Ag2CuPS4 (I-4, tetragonal), vacancy on the S sublattice, defect formation energy minimized over growth conditions; r2SCAN with HSE06 band edges (remark: further charges may be stable); E_form at the VBM (q = +2): 1.38 eV; E_form at the VBM (q = 0): 1.20 eV
La2S5Sn (Pbam, orthorhombic), (221) face, LaS termination above S, from the bulk band edges; r2SCAN; ionization potential: 4.6 eV
AlPtU (P-62m, hexagonal), (10-10) face, U termination above Pt; r2SCAN; WF: 3.0 eV
Au3GeLa (Cm, monoclinic), (001) face, Au termination above La; r2SCAN; WF: 4.2 eV